r2SCAN gives ThPtSi (I41md) a net moment of 0.00 μB/atom. HSE06+D3 gives Sc15In16TiS48 (P1, No. 1) an energy of formation of -1.40 eV/atom. the study of a defect (r2SCAN, against HSE06's band edges) gives a substitutional Sc impurity at the Ti site (Sc_{Ti}) in orthorhombic CaTiO3 a defect's formation energy in mid-gap, under the growth that favours it of 0.34 eV and a defect's formation energy in mid-gap on its cheapest site, under the growth that favours it of 0.34 eV. r2SCAN+U gives BaSr7Mn2Ti6O24 (Amm2, No. 38) a net moment of 0.00 μB/atom. r2SCAN predicts that Zn15Ge16BiP32 (I-4) has a density of 4.27 g/cm³, an energy above competing phases of 43 meV/atom, a cohesive energy of 3.27 eV/atom and a states at Fermi level of 0.16 per eV per atom. r2SCAN+U+rVV10 predicts that BiNiO(AsO4) (P-1, No. 2) has an energy of formation of -1.46 eV/atom. r2SCAN gives Hf4Fe3Cu (P4/mmm) (remark: the magnetic order is undecided) a largest atomic moment of 1.31 μB, a magnetisation of 0.05 T and a size of the spin polarisation at Fermi level of 9 %. r2SCAN gives Hf2AlN MAX phase (P63/mmc) (no spin) an energy of formation of -1.17 eV/atom. r2SCAN+rVV10 predicts that the (013) PbHfO3 surface (Amm2, No. 38) has a surface energy of 1.42 J/m2. r2SCAN+U gives inverse trirutile Mn2TeO6 (P4_2/mnm, No. 136) a bulk modulus of 175 GPa. r2SCAN gives Sc4Te2Se (R-3m) a surface energy of the lowest termination of the easiest face of 0.36 J/m² and a work function of the lowest termination of the easiest face of 3.39 eV. r2SCAN+rVV10 gives Hg3Cd8ZrSe12 (P1) an energy of formation of -0.59 eV/atom. r2SCAN predicts that La3YO6 (Ia-3, No. 206) has a volume of 17.5 Å³/atom. r2SCAN gives Lu8PdGe3O20 (P1, No. 1) a shear modulus of 58 GPa and a Young's modulus of 147 GPa. r2SCAN predicts that Tb4Pt3Zn (Pm, No. 6) (remark: 4f moments left out) has a net moment of 0.00 μB/atom. r2SCAN+rVV10 predicts that Pr2Au5Zn5 (Cmmm, No. 65) has a bulk modulus of 114 GPa. HSE06 predicts that CaNb2O6 (P2_1/c, No. 14) has a least vertical distance from the electrons' band to the next, near its edge, in HSE06, up to 5 eV of 0.01 eV. r2SCAN gives MgPd5Sb (P4/mmm, No. 123) an energy of formation of -0.51 eV/atom. HSE06 with spin-orbit coupling where it matters, at 300 K predicts that BeGa2S4 (I-4, No. 82) has a density-of-states mass of the holes in HSE06 of 1.34 mₑ. r2SCAN predicts that Mg2CdO3 (P-3m1, No. 164) has an electronic permittivity by r2SCAN of 3.78. HSE06 predicts that ZnIn2SnSb4 (I-42m, No. 121) has a net moment of 0.00 μB/atom. r2SCAN+rVV10 gives Sc3SnB (Pm-3m, No. 221) an energy of formation of -0.70 eV/atom. r2SCAN+U predicts that Mg24Ni7FeO32 (Pm-3m, No. 221) has a volume of 9.3 Å³/atom. r2SCAN gives Sr3SbBO3 (P6_3/mmc, No. 194) a depth of the self-trapped hole's level of 0.73 eV and a hole self-trapping energy of 0.324 eV. r2SCAN predicts that MgIr2Al (Fm-3m, No. 225) has a net moment of 0.00 μB/atom. r2SCAN predicts that the (100) ScTi4N surface (C2/c, No. 15) has an adsorption energy of H by r2SCAN of -1.36 eV. r2SCAN+rVV10 gives Nb3Ni (Fm-3m, No. 225) a bulk modulus of 183 GPa. r2SCAN gives YSc2Mg2 (Cmcm, No. 63) (remark: the magnetic order is undecided) a net moment of 0.26 μB/atom. r2SCAN predicts that Ni3ZnC (Pm-3m) has a bulk modulus of 214 GPa. r2SCAN predicts that MgCoSi2 (Cmcm, No. 63) has an energy of formation of -0.29 eV/atom. r2SCAN gives Bi5Ga2O12 (C2/m, No. 12) a volume of 13.5 Å³/atom. r2SCAN+rVV10 gives Hf3Bi2Sb (Cmcm, No. 63) a volume of 23.7 Å³/atom.